DFT results

r2SCAN run on MnAlSi [Pnma, No. 62] (remark: without LO-TO splitting) finished: highest zone-center phonon = 520 cm⁻¹
PET-OMAD-S (machine-learned potential) run on ZrTa [P4/nmm] (remark: without LO-TO splitting) finished: highest zone-center phonon = 164 cm⁻¹
HSE06 run on ScAu4 [I4/m, No. 87], uniaxial strain ε = +1.6% along [110] (remark: without LO-TO splitting) finished: highest zone-center phonon = 218 cm⁻¹
rVV10 run on InSiTe2S [C2, No. 5], at 1 gigapascals (remark: without LO-TO splitting) finished: highest zone-center phonon = 502 cm⁻¹
HSE06 run on D022 NbAl3 (remark: without LO-TO splitting) finished: highest zone-center phonon = 364 cm⁻¹
r2SCAN run on CuSiSbS [R3m, No. 160] (remark: without LO-TO splitting) finished: highest zone-center phonon = 541 cm⁻¹
HSE06 run on VWPd2 [Cmmm, No. 65] (remark: without LO-TO splitting) finished: highest zone-center phonon = 260 cm⁻¹
LDA run on NiAs-type ScTe [P63/mmc], -2% biaxial strain in the (11-20) plane (remark: without LO-TO splitting) finished: highest zone-center phonon = 248 cm⁻¹